Computed values

Calculations on rhombohedral In3GaN4 (R-3m) with PET-OMat-S (machine-learned potential) yield a formation energy of 0.22 eV/atom.

With PET-OMAD-S (machine-learned potential), we obtain for rhombohedral CdGa4Sb4S (R3m) a formation energy of -0.22 eV/atom.

With hybrid DFT (HSE06), we obtain for rhombohedral HfSi3CGe3 (R3m) a formation energy of 0.02 eV/atom.

With hybrid DFT (HSE06), we obtain for cubic MnZn3O4 (P-43m) a formation energy of -1.61 eV/atom.

With hybrid DFT (HSE06), we obtain for tetragonal Cs2CoClF5 (I4mm) (remark: doubtful) a formation energy of -2.25 eV/atom.

With PET-OMat-S (machine-learned potential), we obtain for orthorhombic Ba2AlSi3 (Imm2) a formation energy of -0.32 eV/atom.

With OFR2, we obtain for trigonal Co3NiCu8 (P-3m1) (remark: doubtful: it includes the strain energy of another functional's geometry) a formation energy of 0.08 eV/atom.

Calculations on RaIn2H6 (R3m) with hybrid DFT (HSE06) (remark: doubtful: it includes the strain energy of another functional's geometry) yield a formation energy of 0.08 eV/atom.

With hybrid DFT (HSE06), we obtain for rhombohedral ScAu2Ga4 (R-3m) a formation energy of -0.42 eV/atom.

With TM, we obtain for NaBrF2 (P63/mmc) a formation energy of -1.78 eV/atom.

With DFT (r2SCAN), we obtain for Ge4SnTe5 (R-3m) a formation energy of -0.04 eV/atom.

With LAK, we obtain for monoclinic K2Li2MgZnTe4 (Cm) (remark: doubtful: it includes the strain energy of another functional's geometry) a formation energy of -1.04 eV/atom.